crystal, system, theory, remark, result
amorphous InGaZnO4, "O atom (neighbours Ga at 1.80 Å (which has 4 O), Zn at 1.86 Å (4 O), Zn at 1.94 Å (4 O); 2.52 Å from the defect) at an O vacancy (charge +2; the missing O was bonded to 1 In, 1 Ga and 1 Zn; nearest metals In at 1.7 Å, Zn at 2.1 Å, Zn at 3.0 Å, Ga at 3.1 Å and Ga at 3.4 Å), 1 eV broadening, energy scale calibrated to ZnO's measured peak", LAK with a full core hole on r2SCAN geometries, not checked against measurements; a learned potential made the glass; includes a lasting rearrangement of the glass, "O K-edge XANES peak height (absolute cross section, peak 1 of 4) 1.13 Mb; σ_peak (O K-edge, 2nd of 4 peaks) 1.12 Mb; O K-edge NEXAFS cross section at the 3rd of 4 maxima 0.48 Mb; photoabsorption cross-section σ at O K-edge peak 4 of 4 0.37 Mb"
amorphous In-Ga-Zn-O (In:Ga:Zn = 3:1:2), "O atom (neighbours Zn at 1.97 Å (which has 4 O), In at 2.10 Å (6 O), In at 2.16 Å (5 O), In at 2.31 Å (5 O)), melt-quench model no. 1, without defects, 1 eV smearing, energy calibration from the experimental ZnO peak position", r2SCAN with half a core hole, not checked against measurements; a learned potential made the glass, "O K-edge XANES peak height (absolute cross section, peak 1 of 2) 1.14 Mb; σ_peak (O K-edge, 2nd of 2 peaks) 0.99 Mb"
amorphous In2O3, "O atom (neighbours In at 1.99 Å (which has 5 O), In at 2.06 Å (6 O), In at 2.11 Å (6 O)), melt-quench model no. 3, without defects, 1 eV smearing, energy calibration from the experimental ZnO peak position", LAK with a full core hole on r2SCAN geometries, not checked against measurements; a learned potential made the glass, "O K-edge XANES peak height (absolute cross section, peak 1 of 4) 0.91 Mb; σ_peak (O K-edge, 2nd of 4 peaks) 0.71 Mb; O K-edge NEXAFS cross section at the 3rd of 4 maxima 0.81 Mb; photoabsorption cross-section σ at O K-edge peak 4 of 4 0.38 Mb"
amorphous In-Ga-Zn-O (In:Ga:Zn = 5:1:3), "O atom (neighbours Ga at 1.90 Å (which has 5 O), Zn at 2.16 Å (4 O), In at 2.16 Å (5 O), Zn at 2.17 Å (5 O); 2.49 Å from the defect) at an O vacancy (charge +2; the missing O was bonded to 3 In and 1 Ga; nearest metals In at 2.3 Å, In at 2.3 Å, Ga at 2.5 Å, In at 2.6 Å and In at 3.4 Å), broadening width 1 eV, energies corrected to reproduce the experimental peak in ZnO", r2SCAN with a full core hole, not checked against measurements; a learned potential made the glass, "O K-edge XANES peak height (absolute cross section, peak 1 of 3) 1.28 Mb; σ_peak (O K-edge, 2nd of 3 peaks) 0.59 Mb; O K-edge NEXAFS cross section at the 3rd of 3 maxima 0.56 Mb"
amorphous indium zinc oxide with an atomic In:Zn ratio of 1:1, "O atom (neighbours Zn at 1.93 Å (which has 4 O), Zn at 1.94 Å (4 O), Zn at 1.97 Å (4 O)), melt-quench model no. 1, without defects, 1 eV smearing, energy calibration from the experimental ZnO peak position", r2SCAN with a full core hole, not checked against measurements; a learned potential made the glass, "O K-edge XANES peak height (absolute cross section, peak 1 of 2) 1.12 Mb; σ_peak (O K-edge, 2nd of 2 peaks) 0.53 Mb"
amorphous In-Ga-Zn-O (In:Ga:Zn = 1:1:2), "O atom (of a hydroxyl; neighbours Zn at 1.93 Å (which has 4 O), Zn at 2.05 Å (5 O), Zn at 2.06 Å (4 O); H at 0.984 Å; 0.98 Å from the defect) at interstitial H (charge +1; as a hydroxyl; nearest metals Zn at 2.3 Å, Zn at 2.6 Å, Zn at 2.6 Å, In at 2.7 Å and In at 2.8 Å), broadening width 1 eV, energies corrected to reproduce the experimental peak in ZnO", LAK with a full core hole on r2SCAN geometries, not checked against measurements; a learned potential made the glass, σ_peak of the O K-edge absorption (single peak) 1.31 Mb
amorphous In-Ga-Zn oxide (In:Ga:Zn = 1:3:6), "O atom (neighbours Ga at 1.89 Å (which has 4 O), Ga at 1.91 Å (4 O), Zn at 2.06 Å (5 O), Zn at 2.11 Å (4 O)), defect-free, quenched sample 1, 1 eV broadening, energy scale calibrated to ZnO's measured peak", LAK with a full core hole on r2SCAN geometries, not checked against measurements; a learned potential made the glass, σ_peak of the O K-edge absorption (single peak) 1.51 Mb
amorphous In-Ga-Zn oxide (In:Ga:Zn = 10:1:1), "O atom (of a hydroxyl; neighbours In at 2.13 Å (which has 6 O), In at 2.25 Å (6 O), In at 2.34 Å (6 O); H at 1.008 Å; 1.01 Å from the defect) at interstitial H (charge +1; as a hydroxyl; nearest metals Zn at 2.2 Å, In at 2.6 Å, In at 2.7 Å, In at 2.8 Å and In at 2.9 Å), 1 eV broadening, energy scale calibrated to ZnO's measured peak", r2SCAN with half a core hole, not checked against measurements; a learned potential made the glass, "O K-edge XANES peak height (absolute cross section, peak 1 of 2) 0.92 Mb; σ_peak (O K-edge, 2nd of 2 peaks) 1.19 Mb"
amorphous In-Ga-Zn oxide (In:Ga:Zn = 4:2:3), "O atom (neighbours Ga at 1.88 Å (which has 5 O), Zn at 1.93 Å (4 O), In at 2.11 Å (6 O)), defect-free, quenched sample 3, 1 eV broadening, energy scale calibrated to ZnO's measured peak", r2SCAN with a full core hole, not checked against measurements; a learned potential made the glass, "O K-edge XANES peak height (absolute cross section, peak 1 of 3) 0.85 Mb; σ_peak (O K-edge, 2nd of 3 peaks) 0.73 Mb; O K-edge NEXAFS cross section at the 3rd of 3 maxima 0.57 Mb"
amorphous In-Ga-Zn-O (In:Ga:Zn = 1:3:2), "O atom (neighbours Ga at 1.85 Å (which has 4 O), Ga at 1.89 Å (4 O), Zn at 1.98 Å (4 O)), melt-quench model no. 1, without defects, 1 eV smearing, energy calibration from the experimental ZnO peak position", r2SCAN with a full core hole, not checked against measurements; a learned potential made the glass, "O K-edge XANES peak height (absolute cross section, peak 1 of 3) 1.49 Mb; σ_peak (O K-edge, 2nd of 3 peaks) 0.55 Mb; O K-edge NEXAFS cross section at the 3rd of 3 maxima 0.36 Mb"
amorphous indium zinc oxide with an atomic In:Zn ratio of 1:3, "mean spectrum of 8 random O atoms, melt-quench model no. 3, without defects, 1 eV smearing, energy calibration from the experimental ZnO peak position", r2SCAN with half a core hole, not checked against measurements; a learned potential made the glass, σ_peak of the O K-edge absorption (single peak) 1.05 Mb
amorphous In-Ga-Zn oxide (In:Ga:Zn = 1:2:1), "O atom (neighbours Ga at 1.84 Å (which has 4 O), Ga at 1.85 Å (4 O), Zn at 1.99 Å (4 O)), defect-free, quenched sample 1, 1 eV broadening, energy scale calibrated to ZnO's measured peak", r2SCAN with half a core hole, not checked against measurements; a learned potential made the glass, "O K-edge XANES peak height (absolute cross section, peak 1 of 2) 1.34 Mb; σ_peak (O K-edge, 2nd of 2 peaks) 0.49 Mb"
amorphous In-Ga-Zn-O (In:Ga:Zn = 2:2:1), "O atom (neighbours Ga at 1.92 Å (which has 5 O), In at 2.05 Å (5 O), In at 2.12 Å (6 O)), melt-quench model no. 4, without defects, 1 eV smearing, energy calibration from the experimental ZnO peak position", LAK with a full core hole on r2SCAN geometries, not checked against measurements; a learned potential made the glass, "O K-edge XANES peak height (absolute cross section, peak 1 of 4) 1.09 Mb; σ_peak (O K-edge, 2nd of 4 peaks) 0.69 Mb; O K-edge NEXAFS cross section at the 3rd of 4 maxima 0.67 Mb; photoabsorption cross-section σ at O K-edge peak 4 of 4 0.38 Mb"
amorphous In-Ga-Zn oxide (In:Ga:Zn = 3:1:1), "mean spectrum of 32 random O atoms, defect-free, 1 eV broadening, energy scale calibrated to ZnO's measured peak", LAK with a full core hole on r2SCAN geometries, not checked against measurements; a learned potential made the glass, "O K-edge XANES peak height (absolute cross section, peak 1 of 2) 0.89 Mb; σ_peak (O K-edge, 2nd of 2 peaks) 0.72 Mb"
amorphous In-Ga-Zn-O (In:Ga:Zn = 2:1:1), "O atom (neighbours In at 2.11 Å (which has 5 O), In at 2.12 Å (6 O), In at 2.21 Å (5 O), In at 2.32 Å (6 O)), melt-quench model no. 4, without defects, 1 eV smearing, energy calibration from the experimental ZnO peak position", r2SCAN with half a core hole, not checked against measurements; a learned potential made the glass, "O K-edge XANES peak height (absolute cross section, peak 1 of 3) 1.16 Mb; σ_peak (O K-edge, 2nd of 3 peaks) 0.82 Mb; O K-edge NEXAFS cross section at the 3rd of 3 maxima 0.96 Mb"